compound; system; functional; remark; initial-state ΔBE(Ga 1s) vs. the Ga mean in the defect-free film [eV]; initial-state Ga 1s core-level binding energy shift relative to the same atom in the defect-free structure [eV]
gallium zinc oxide (amorphous, 5 Ga per 1 Zn); "Ga atom (bonded to 5 O; to 4 O without the defect; 3.70 Å from the defect) at an O vacancy (charge +2; the missing O was bonded to 2 Ga and 1 Zn; nearest metals Zn at 2.2 Å, Ga at 2.4 Å, Ga at 2.9 Å, Zn at 3.3 Å and Ga at 3.3 Å)"; r2SCAN meta-GGA; "not checked against measurements; a learned potential made the glass; includes a lasting rearrangement of the glass; without the cell's charged background, about 0.2 eV higher per unit of positive charge; with the core hole its sign may differ"; -0.30; 0.03
gallium zinc oxide (amorphous, 1 Ga per 1 Zn); "Ga atom (bonded to 4 O; 3.42 Å from the defect) at an O vacancy holding one H (charge +1; as H on metal; the missing O was bonded to 1 Ga and 3 Zn; nearest metals Zn at 1.7 Å, Zn at 2.0 Å, Ga at 2.1 Å, Zn at 2.9 Å and Ga at 3.4 Å)"; r2SCAN meta-GGA; "not checked against measurements; a learned potential made the glass; without the cell's charged background, about 0.2 eV higher per unit of positive charge; with the core hole its sign may differ"; 0.27; 0.08